substitutional Ge on the Ru site at the Σ3 (111)[1-10] symmetric tilt grain boundary of CsCl-type RuAl, 1 solute atom per 0.62 nm² by RPBE (remark: not checked against measurements) -> segregation energy from a substitutional site in bulk RuAl (negative if bound) (most stable site) -0.89 eV
RuAl(110)/O-terminated α-quartz SiO$_{2}$(0001) coincidence interface with Mg substituted on Ru sites, most open Ru site, solute density 1/1.26 nm⁻², coincidence cell 10:6, twist 0°, ε(SiO$_{2}$) = 1.1%, -1% by r²SCAN (remark: not checked against measurements; an idealized interface, with no sites tried inside the SiO2; the partner has distorted; may not be fully relaxed; the host has moments that may be an artifact; the interface was relaxed in a higher electronic state) -> segregation energy from a substitutional site in bulk RuAl (negative if bound) -2.19 eV
Co substituting for Al at the coincidence interface of RuAl(110) with N-terminated TiN(111), one solute atom per 1.64 nm², matched at 13:21 surface cells, rotated by 11.3°, TiN strained by 1.7% and -1.2% by r²SCAN (remark: not checked against measurements; an idealized interface, with no sites tried inside the TiN) -> segregation energy from a substitutional site in bulk RuAl (negative if bound) (most stable site) -0.05 eV